We ran HSE06-D3//r²SCAN+rVV10 on AlMe2Cl on the (101̄0) face of bare GaN (molecular adsorbate, areal density 1.01 nm⁻²) (remark: not checked against measurements; at best metastable, as a reacted form is lower in r2SCAN+rVV10) and found that its adsorption energy referenced to ½ [Me2AlCl]2 is -2.48 eV.

When atomic hydrogen adsorbed on the aluminum-terminated (110) surface of Al₃Ti (hydrogen coverage of 1.4 nm⁻², most stable position) is calculated with rev-vdW-DF2 (remark: this method missed its lab check on pure metals), the E_ads(H) vs. ½ H₂(g) (exothermic if < 0) is -0.16 eV.

We ran r²SCAN+rVV10 on AlMe2Cl adsorbed on bare CoSi2(111), ending in a Si-Co-Si trilayer (coverage 0.91 per nm², intact) (remark: not checked against measurements; at best metastable, as a reacted form is lower in r2SCAN+rVV10) and found that its adsorption energy referenced to ½ [Me2AlCl]2 is -0.68 eV.

When BH₃ adsorbed on the bare (0001) facet of Co (molecular adsorbate, areal density 1.19 nm⁻²) is calculated with vdW-DF2 (remark: the same calculation in r2SCAN+rVV10 missed its lab check), the adsorption energy relative to ½ B₂H₆ is -0.55 eV.